Calculated properties

compound, space group, system, theory, K_0 [GPa]
AgNa4Cl5, Immm, -, r2SCAN meta-GGA, 31
CdHg2S3, Cc, -, SevenNet-0 (machine-learned potential), 47
PtPdGeSi, P4mm, -, DFT-LDA, 173
MgMo5Se8, F-43m, -, PET-OMat-S (machine-learned potential), 101
Zr6SiAs2, P-62m, in the Zr6SiSb2 lattice, DFT (PBEsol), 92
Cd3Zn4S3Te4, R3m, -, PET-OMat-S (machine-learned potential), 44
RuCuZn2, Pm-3m, -, MACE-MPA-0 (machine-learned potential), 134
Mg2HfTiIr2Zn2, P-4m2, -, HSE06 hybrid DFT, 145